the formation of the Mg(SH)⁺/Cl⁻ ion pair in electron collisions with free MgCl(SH) molecules was studied in B2GP-PLYP-D3(BJ)//ωB97X-D3(BJ) (remark: not checked against measurements), where its reaction threshold energy from thermochemistry at 0 K equals 8.46 eV.

the reaction Ir(CH3C(O)CC(CH3)O)(acac)2* → Ir(acac)2* + CH3C(O)CC(CH3)O* on Ir(111) (acac: acetylacetonate) was studied in rev-vdW-DF2 (remark: this method puts whole depositions too far uphill), where its ΔE_rxn (species adsorbed separately) equals -0.49 eV.

Within DFT-r2SCAN, F on O's site next to interstitial H in β-Ga2O3 [C2/m] (charge 0, on the O site with 3 Ga at 1.84 to 1.94 Å) is found to have a Q_Ga (Bader, single atom at r = 1.5 Å from the defect centre) of 1.81 e, a Q_Ga (Bader, single atom at r = 2.2 Å from the defect centre) of 2.00 e, a 3-atom average of the O net atomic charge (Bader) at 2.6 Å from the defect center of -1.30 e, a Q_Ga (Bader, single atom at r = 2.6 Å from the defect centre) of 1.89 e, a Q_O (Bader, single atom at r = 2.8 Å from the defect centre) of -1.30 e and a 2-atom average of the O net atomic charge (Bader) at 2.9 Å from the defect center of -1.29 e.

Within HSE06 on r2SCAN geometries, an O atom (bonded to 3 In; 3.20 Å from the defect) at interstitial H (charge +1; as a hydroxyl; nearest metals In at 2.5 Å, In at 2.5 Å, In at 2.6 Å, In at 2.7 Å and In at 2.8 Å) in amorphous In₂O₃ (remark: such values missed their lab check; a learned potential made the glass) is found to have a ¹⁷O quadrupolar coupling constant C_Q of 4.61 MHz.

A substitutional Ge dopant complexed with the Si self-interstitial (Ge_Si–Siᵢ) in diamond cubic Si [Fd3̄m, no. 227] (charge -1, spin 1/2, about Cs symmetry, nucleus: Si with 4 Si at 2.35 to 2.37 Å, 5.24 Å from the atom with the most spin, mean of 2 alike) was studied in r2SCAN on HSE06 geometries (remark: probably depends on the cell's size; sensitive to the k-mesh), where its atomic spin population (Voronoi partitioning) equals 0.018 electrons.

Within r2SCAN + dilute-defect thermodynamics with r2SCAN vibrations, an Al antisite on the Ni site (AlNi) in AlNi [Pm3̄m, no. 221] (remark: not checked against measurements) is found to have a log10 of the equilibrium defect concentration per lattice site at 400 °C in the stoichiometric crystal of -14.9, a log10 of the equilibrium defect concentration per lattice site at 400 °C with 0.2 at.% excess Al of -8.8 and a log10 of the equilibrium defect concentration per lattice site at 400 °C with 0.2 at.% excess Ni of -17.9.

Within CCSD(T)//ωB97X-D3(BJ), the gas-phase ion-pair formation e⁻ + Cp → C5H4⁺ (SMILES [C]1C=CC=C1) + H⁻ + e⁻ (parent molecule: cyclopentadienyl radical) (remark: not checked against measurements) is found to have a reaction threshold energy from thermochemistry at 0 K of 12.73 eV.

Within LAK + Landauer transport, the hcp Ru(0001) / 3 atomic planes of O-terminated rutile RuO2(100) / hcp Ru(0001) junction (listed from the bottom up, matched at 12:5:12 surface cells, strained by up to 3%, close-packed rows parallel) (remark: the same calculation in r2SCAN missed its lab check on sharp joins of pure metals; an idealized interface; a layer is distorted or partly rebuilt; may not be converged; a lower structure may exist) is found to have a specific resistance (resistance × area) of 1.07 fΩ m², a mean reflection coefficient for electrons of 64.7 % and an areal Landauer conductance of 0.6068 ×10¹⁵ S/m².